Calculated properties

Within r²SCAN-D4/SMD//B3LYP-D4, the breaking in water of the indium–oxygen bond of In(OH)2(H2O)-OIn(OH)2(H2O), a cluster mimicking In2O3, by NH2OH binding through its own oxygen (3 further explicit waters, etchant at 1 mol/L, a path on which the metal first binds the new group) (remark: this method missed its lab check; the metal has fewer neighbors than in many solids, so may react far more easily than its film; the metal may hold too few waters; ωB97M-V's barriers on metals are below measured ones; forms with a further bridge, which can be much lower, were left out) is found to have a ΔG‡(25 °C, largest rise from reactants or any earlier minimum) of 47.3 kJ mol⁻¹.

Ti segregated to the Rh(111)/Ru(0001) coherent interface (substituting for Rh 1.1 Å from the interface plane, one solute atom per 0.75 nm², matched at 1:1 surface cells, rotated by 0°, Ru strained by -0.6% and -0.6%) was studied in DFT-r2SCAN (remark: not checked against measurements; an idealized interface, with no sites tried inside the Ru), where its energy change on moving the solute from a substitutional site in bulk Rh to the segregation site equals 0.49 eV.

O absorbed interstitially just under the (111) surface of Pd (the most weakly bound atom of an adsorbed layer of 10.1 O atoms/nm² (6 per cell), with the others left on the surface, most stable site up to 2.15 Å deep) was studied in rev-vdW-DF2 (remark: a host atom moved far off its site; metastable, as a structure with a displaced host atom lies lower), where its height of O relative to the top atomic plane of the clean surface equals -0.49 Å, its minimum O–Pd interatomic distance equals 1.94 Å, its distance between O and its nearest O neighbour in the adsorbed layer equals 2.60 Å and its net Bader charge of O equals -0.72 e.

Within HSE06 ΔSCF on r²SCAN+rVV10 geometries, an N atom (in a molecule with no bond to the surface; bonded to 2 H and N; accepting an H bond from O) of intact adsorbed tBuNHNH2 on silanol-terminated SiO2 (α-cristobalite, (101) face) with 4.9 single ≡Si–OH sites per nm² (coverage 0.61 per nm²) (remark: its lab check passed, but had no case like this) is found to have a N 1s BE (vs. E_vac of the adsorbate-free surface, one-point calibration to experiment) of 406.21 eV.

A Cr substitutional on Hf in ordered Hf0.5Zr0.5O2 (#7) (polar orthorhombic phase, Hf and Zr in alternate (001) planes, charge -1, spin 3/2, about C1 symmetry, nucleus: Zr with 7 O at 2.04 to 2.27 Å, 3.36 Å from the atom with the most spin) was studied in DD-PBE0 on HSE06 geometries (remark: hardly checked against measurements for such a metal; the isotropic part lacks core polarization), where its ⁹¹Zr dipolar hyperfine term T (A∥ = a_iso + 2T) equals -0.29 MHz.

A Li interstitial in titanium aluminum nitride (Ti2AlN) (#194) was studied in RPBE on r²SCAN geometries (remark: not checked against measurements), where its E_sol(Li) vs. bulk Li equals 1.89 eV.

Within DFT-PBEsol, a single Bi adatom at an A step (with a square microfacet) of Al(111) (remark: the same calculation in r2SCAN+rVV10 missed its lab check on metal adatoms) is found to have an adsorption energy at the step foot, relative to the free atom (negative = bound) of -3.591 eV.

a Ga vacancy with added 3 H near the interface of SiO2 on the polar faces of GaN (3.3 Å into the GaN from interface 1, the Ga face, (0001), of GaN against SiO2) was studied in DFT-r2SCAN (remark: one site in one model; not checked against measurements), where its binding energy of 3 H relative to free atoms (positive = bound), in charge state 0 before and after equals 13.83 eV, its Eb(3 H), free-atom reference, positive if bound, EF = E_VBM + Eg/2 of GaN equals 13.24 eV and its Eb relative to 3 isolated H atoms (Eb > 0 if bound), EF at the conduction band minimum of GaN equals 10.19 eV.

Within DFT-HSE06, a Sn substitutional on Hf complexed with a Cu interstitial in monoclinic hafnium oxide (#14) (charge +2, spin 1/2, about C1 symmetry, nucleus: O with 1 Cu at 1.90 Å and 3 Hf at 2.13 to 2.20 Å, 1.9 Å from the atom with the most spin) is found to have a p-orbital spin population in the atom's PAW sphere of 0.075 electrons.

Within ωB97M-V/SMD//B3LYP-D4, the first intermediate in the aqueous cleavage of the Sn-O bond of Sn(OH)3-OGa(OH)2(H2O) (a cluster model of an oxide of In, Ga, Zn or Sn, such as IGZO or ITO) by H2O2 (keeping its O-O bond) (3 further explicit waters, etchant at 1 mol/L, a path on which the metal first binds the new group; at this point: with the bond whole and a new group other than water on the metal) is found to have a Sn-O WBO (bond to leaving group) of 0.38 and a charge of the departing O atom in the intrinsic atomic orbital basis of -0.83 e.

An O atom (bonded to 2 Ge at 1.74 to 1.78 Å with an angle of 140°; 3.7 Å from the defect's centre; 1.8 Å into the amorphous GeO2 from the interface) at a Ge dangling bond (backed by three Ge) (charge 0; spin moment 1 μB; 0.8 Å into the Ge from the interface) in a stack of GeO2 film on the Ge(001) substrate was studied in r²SCAN ΔSCF on HSE06 geometries (remark: atoms' shifts narrowly missed their lab check; one small model of the interface; the mean of any spin-split line), where its O 1s BE shift (reference: mean peak position inside the amorphous GeO2, defect absent) equals -0.66 eV.

Within r²SCAN with HSE06 band edges, Ru on Mg's site in MgZnO2 (Pmc21) (an ordered alloy, in the growth that favours it most, with chemical potentials relative to the elements of 0 eV for Ru and -4.15 eV for Mg) (remark: the host itself is unstable; the chemical potentials are unsure; an unsure finite-size correction; not checked against measurements) is found to have a formation energy in the +3 charge state with the Fermi level at the valence band maximum of -2.40 eV.

A Mg substitutional in germanium (at the measured lattice, charge -1, spin 1/2, about Cs symmetry, nucleus: Ge with 4 Ge at 2.42 to 2.46 Å, 2.42 Å from the atom with the most spin, mean of 2 alike) was studied in DD-PBE0 on HSE06 geometries (remark: not fully relaxed; probably depends on the cell's size; sensitive to the k-mesh; the isotropic part lacks core polarization), where its a_iso(⁷³Ge) equals 1.21 MHz and its ⁷³Ge axial hyperfine parameter b (defined by A∥ = a + 2b) equals -1.37 MHz.

Within PBEsol ΔSCF on r²SCAN+rVV10 geometries, an O atom (bonded to C and Hf, and to Ru of the surface) of intact adsorbed Hf(MeCp)2Me(OMe) on Ru(0001)-p(2×2)-O (θ = 1/4, hcp sites) (coverage 0.57 per nm²) (remark: its lab check passed, but had no case like this; at best metastable, as a reacted form is lower) is found to have an EB(O 1s) (EF = 0, calibrated to one experimental line) of 530.85 eV.

the gas-phase reaction Cu(nacnac) → Cu + nacnac (nacnac: N,N'-dimethyl-2,4-pentanediiminato) was studied in CCSD(T)//PBE0-D3(BJ) (remark: not checked against measurements; the program warned about an electronic state), where its enthalpy of bond dissociation at 298 K equals 380.8 kJ mol⁻¹.

A Mg substitutional on Si complexed with a P substitutional on C in 4H-silicon carbide (#186) (on the quasi-cubic site of C and the quasi-cubic site of Si, net spin 2 μB at charge +1 and 1 μB at charge 0) was studied in DD-r²SCAN + one-dimensional multiphonon theory with HSE06 coupling (remark: the spin is unsure; from an extrapolated curve; such values missed their lab check badly, and real capture can be far faster), where its direct multiphonon-emission cross section for valence-band hole capture at room temperature, q = 0 equals 1e-14 cm².

Within DFT-HSE06, an H interstitial in amorphous In-Ga-Sn-Zn-O with atomic ratio In:Ga:Sn:Zn = 2:1:1:2 (mean over 3 sites with 1 In + 1 Ga around the hydroxyl's O, Fermi level at the conduction band minimum, against ½H2) (remark: a learned potential made the glass; not checked against measurements) is found to have an energy of formation for charge state +1 of -0.72 eV.

Within LAK on r²SCAN geometries, Sn-doped InAlP2 (P-4m2, 3.12% of Al sites substituted, 3.4×10²⁰ cm⁻³) (ordered alloy, periodic array of neutral dopants, at the undoped r2SCAN lattice, no spin-orbit coupling) (remark: not checked against measurements) is found to have a calculated band center of the majority-spin Sn s states within the gap relative to E_VBM of 2.05 eV, a calculated bottom of the majority-spin Sn s level in the gap above the valence band edge of 1.85 eV, a calculated top of the majority-spin Sn s level in the gap above the valence band edge of 2.12 eV, an occupation of the in-gap Sn s level in the majority-spin channel of 99 % and a localisation on Sn of the majority-spin Sn s defect level in the gap of 30 %.

initially bare rutile SnO2(110), after replacing 4.7 O per nm² by 2 Br each (1.29 nm² cell) was studied in r²SCAN+rVV10 (remark: sensitive to the slab's thickness), where its shift of the vacuum level from the unmodified surface, relative to the potential deep in the slab equals -0.69 eV.

Within DFT-PBEsol, Ruddlesden-Popper Sr5Ti4O13 with 1 Hf for Ti in 2 formula units (stress-free, space group P1, the ideal Ruddlesden-Popper cell's axes a ≤ b) (remark: not checked against measurements; functionals disagree on whether it's polar; the cell is polar, so this may be a frozen ferroelectric's response; includes local shifts around the defects) is found to have a P_ion (formal charges) of 2.5 μC/cm2.

Within DFT-r2SCAN, titanium aluminum carbide (Ti2AlC) (#194) (MAX-phase structure, in shear on (0001) along [2-1-10], other stresses relaxed) is found to have a stored elastic energy under 1.4% shear deformation of 1.0 meV per atom, a stored elastic energy under 3.5% shear deformation of 6.3 meV per atom, a stored elastic energy under 7% shear deformation of 24.2 meV per atom, a stored elastic energy under 10.5% shear deformation of 51.6 meV per atom, a stored elastic energy under 12.2% shear deformation of 67.7 meV per atom and a stored elastic energy under 14% shear deformation of 84.8 meV per atom.

adsorbed SiH3CH3 → adsorbed SiH2CH3 + adsorbed H on Co/Si-terminated CoSi(100) bearing 0.6 iPr-dad ligands per nm² (1.56 nm² cell, iPr-dad: 1,4-diisopropyl-1,4-diazabutadiene) was studied in RPBE//rev-vdW-DF2 (remark: not checked against measurements; an adsorbed state may be short-lived; it may split as it lands), where its reaction energy with each species adsorbed separately equals -0.24 eV.

Within PBE0-D3(BJ)//ωB97X-D3(BJ), the gas-phase protolysis Pt(CH3)CpCl2 + HCl → PtCpCl3 + CH4 (remark: the same calculation in ωB97M-V missed its lab check on transition metals' reaction enthalpies) is found to have a ΔH_rxn at 298 K of -16.3 kJ mol⁻¹.

Within DD-PBE0 on HSE06 geometries, a Ca substitutional on Al complexed with a H interstitial in α-alumina (#167) (charge -1, spin 1/2, about C1 symmetry, nucleus: O with 3 Al at 1.84 to 1.92 Å, 1 H at 2.00 Å and 1 Ca at 2.29 Å, 2.0 Å from the atom with the most spin) (remark: this charge is never the stable one) is found to have a Fermi contact hyperfine coupling a_iso of ¹⁷O of -53.0 MHz, a ¹⁷O anisotropic hfi parameter (A∥ − a)/2 of -13.5 MHz, a quadrupolar coupling constant χ of oxygen-17 of 3.31 MHz and an integrated spin magnetization in the atom's Voronoi volume of 0.073 electrons.

Within rev-vdW-DF2, H2* + F* → HF* + H* over Mo(321) at an F precoverage of 10.8 per nm² (1.11 nm² cell) (remark: this method missed its lab check on clean surfaces' barriers) is found to have a barrier height from the separately adsorbed reactants of 0.95 eV and a reverse barrier height, Eb,rev, from products at infinite separation on the surface of 0.69 eV.

an SnS-type monolayer of SiGeS2 (Si and S above, Ge and S below) (uniform polarization reversal at fixed lattice, at the transition state) was studied in r²SCAN+rVV10 (remark: not checked against measurements), where its closest Ge–S contact around 5-coordinate Ge equals 2.33 Å, its longest Ge–S bond length (5-fold coordinated Ge) equals 3.41 Å, its closest Si–S contact around 5-coordinate Si equals 2.22 Å and its longest Si–S bond length (5-fold coordinated Si) equals 3.38 Å.

Within r²SCAN molecular dynamics, one impact of a neutral 35 eV Ar atom on GaN(0001), with three Cl for every four top Ga atoms (incident along the normal, aimed at a point 0.1 Å from the highest atom, which is Cl, on a line that passes 0.13 Å from Cl 2.1 Å above the top and 0.40 Å from Ga at the top, slab at 0 K, at the moment of the greatest force on the projectile) (remark: one trajectory, not a mean) is found to have a force acting on the projectile of 49.7 eV/Å, a distance r from the incident particle to the nearest Cl atom of 1.48 Å, a projectile depth below the topmost host atom (negative if above) of -3.34 Å and an instantaneous projectile kinetic energy of 9.59 eV.

tungsten carbide (#187) (WC-type structure, under a constant hydrostatic pressure of 8 GPa, in tension along [2-1-10], other stresses relaxed, stress and strain counted from the hydrostatic state) was studied in DFT-r2SCAN, where its lateral strain normal to both the tensile axis and [0001] at 30% elongation equals -13.7 %.

An O atom (bonded to 2 In and 1 Ga; 3.25 Å from the defect) at interstitial H (charge -1; as a hydroxyl; nearest metals Ga at 2.5 Å, In at 2.6 Å, Ga at 2.8 Å, In at 2.9 Å and Ga at 2.9 Å) in amorphous indium-gallium oxide (1:2 In:Ga) was studied in LAK on r²SCAN geometries (remark: such values missed their lab check; a learned potential made the glass; metals trap two of the electrons, and in HSE06 such forms are almost never as stable as charge +1; includes a lasting rearrangement of the glass), where its ¹⁷O QCC (C_Q) equals -2.80 MHz.

Within DFT-r2SCAN, Cr diffusion via vacancies in hafnium diboride (#191) (on Hf's site, paired with a vacancy of Hf) is found to have a Bader charge of Cr in the lowest-energy configuration of 1.09 e, a magnetic moment of Cr in the lowest-energy state of 2.20 Bohr magnetons, a relaxation volume in the lowest-energy state of -7.9 Å^3, a d_min(Cr-B) in the lowest-energy configuration of 2.43 Å and a d_min(Cr-Hf) in the lowest-energy configuration of 3.07 Å.

Within DFT-r2SCAN, an H atom (neighbours Ga at 1.56 Å (which has 3 O), In at 2.05 Å (5 O); nearest O at 2.37 and 2.46 Å) at an O vacancy holding one H (charge +1; as H on metal; the missing O was bonded to 2 In and 2 Ga; nearest metals Ga at 1.6 Å, In at 2.2 Å, In at 2.3 Å, Ga at 2.6 Å and Ga at 3.6 Å) in amorphous indium-gallium oxide (1:1 In:Ga) (remark: such values missed their lab check, which had only other elements; a learned potential made the glass) is found to have a nuclear quadrupole coupling constant C_Q of ²H of 0.097 MHz and a η (EFG) of 0.12.

Within B3LYP-D4/C-PCM with 12 explicit outer waters, the [Pt(C3H2O4)(OH)(H2O)]⁻ anion in water (square planar, singlet, ligand bound by 2 carboxyl O; ligand, in any protonation state: malonate) is found to have a mean platinum–carboxyl oxygen bond length of 2.029 Å, a mean Pt–O(hydroxido) bond length of 2.018 Å, a d_avg(Pt–OH₂) of 2.065 Å, a nHB donated to outer-shell waters of 3 and a number of H-bonds accepted from outer-shell waters of 7.